compound; space group; functional; result
C15 TaV2; Fd-3m; vdW-DF-cx; "spin magnetic moment of Ta 0.00 μ_B; spin magnetic moment of V 0.00 μ_B"
TaFe2; P63/mmc; r2SCAN0; "spin magnetic moment of Ta 0.62 μ_B; spin magnetic moment of Fe 3.20 μ_B"
TaCl3; C2/m; HSE06 hybrid DFT; spin magnetic moment of Ta 0.00 μ_B